Calculations on Y6RhZn (C2/m) with HSEsol yield an average DOS within approximately ±0.4 eV of the Fermi level of 0.956 states/eV per atom. With MACE-MPA-0 (machine-learned potential), we obtain for substitutional Sb on the Pt site in fluorite-type PtIn2 (1/8 substitution) a substitutional energy of 1.45 eV. With PBEsol, we obtain for the (11-20) face of PdNi5 (P-6m2) (film thickness 3.8 Å) a magnetization M of 0.69 μB per atom. With r²SCAN+D4, we obtain for In2Ga2Al3Sb7 (P1) a calculated largest energy gap near the Fermi level of 0.902 eV and a calculated electronic gap between occupied and empty levels of 0.902 eV. With PBEsol, we obtain for the (001) face of Zr2Ni7 (C2/m) (film thickness 11.9 Å) a work function φ of 4.97 eV. Calculations on In4AlP2Sb3 (C2) with PBEsol+D3 (remark: doubtful: it includes the strain energy of another functional's geometry) yield a heat of formation of -0.14 eV per atom. With r2SCAN, we obtain for a neutral S antisite on the Te site in In2STe2 (Cm) (35-atom supercell, elemental reference states) an E_f of -0.38 eV. Calculations on substitutional Cr on the Bi site in Y2BiO2 (I4/mmm) (1/5 substitution) with PBEsol yield an average DOS within approximately ±0.4 eV of the Fermi level of 0.139 states/eV per atom, a spin polarization near the Fermi level of 31.91 %, a total spin moment m_s of the cell of 4.145 μ_B and a maximum local spin moment of 4.394 μ_B. Calculations on substitutional Zn on the Ga site (site 2 of 2) in InGa4As2Sb3 (F222) (1/12 substitution) with r2SCAN yield an a of 6.005 Å, a cell length b of 6.001 Å, a unit-cell parameter c of 30.41 Å, an average nearest-neighbor distance at the 4-coordinate dopant site of 2.551 Å and a volume change per atom of -0.382 %. With PBEsol, we obtain for the (100) face of Cd3Zn2S2Te3 (Imm2) (film thickness 6.4 Å) a VBM depth below vacuum of 5.00 eV. With TM, we obtain for substitutional Br on the B site (6-fold site) in Ru2B3 (P63/mmc) (1/24 substitution) (remark: doubtful: it includes the strain energy of another functional's geometry) a substitutional energy of 7.22 eV. With MS-B86bl, we obtain for Nb4BC7 (P-6m2) an average DOS within approximately ±0.4 eV of the Fermi level of 0.347 states/eV per atom.